Calculated properties

LaMnS3 (Pnma) | HSE06 hybrid DFT | calculated E_g (direct) 0.45 eV
Ga₂TlKI₄ (P2/m, no. 10) | r2SCAN+rVV10 | E_f -0.72 eV per atom
Zr(BH4)4 (P-43m) | r2SCAN+rVV10 | calculated E_g (direct) 5.42 eV
Ga₃Y₂ (Cmcm, no. 63) | r2SCAN meta-GGA | Bader volume averaged over Y sites 17.5 Å³ | Bader volume averaged over Ga sites 25.2 Å³